half-Heusler ScPdSb in #216 | r²SCAN | heat of formation -1.1 eV/atom
LuAlTe in #129 | PBEsol | heat of formation -0.7 eV/atom